Calculated properties

Si0.5Ge0.5(100)-(2 × 1) with singly H-capped dimer atoms and 6.5 × 10¹⁴ cm⁻² of H replaced by Cl, recoil ejection of GeCl from the surface, GeCl given a 7.012 eV kick as a whole normal to and out of the surface, 2 Ge-Ge and 1 Ge-Si bonds to the surface, Ge lying 2.05 Å below the top atom, 1.22 nm² lateral cell, 0 K, one MD run by r2SCAN molecular dynamics → upward displacement of the GeCl after 15.48 fs 0.54 Å, upward displacement of the GeCl after 31.79 fs 1.04 Å, upward displacement of the GeCl after 50.4 fs 1.51 Å, upward displacement of the GeCl after 76.49 fs 2.06 Å, upward displacement of the GeCl after 100.34 fs 2.50 Å, upward displacement of the GeCl after 132.13 fs 3.01 Å